DFT results

Calculations on ordered AlP0.5As0.5 (space group R3m, no. 160) (+0.75% biaxial strain in the (0001) plane) with RS-DDH yield a calculated E_g^dir of 2.878 eV.
Calculations on ordered Cd0.25Hg0.25Zn0.5Te (space group R3m, no. 160) with B1WC yield a calculated E_g^dir of 1.014 eV.